Simulation summary

Compound; System; Method; Remark; Mean distance between the dopant and its 7 nearest neighbours [Å]
monoclinic Y2O3; cadmium replacing yttrium (Cd(Y)) (site 1 of 3), substitution level 1/18; DFT (r2SCAN); doubtful: the result may have an error that comes from the set-up or the analysis; 2.480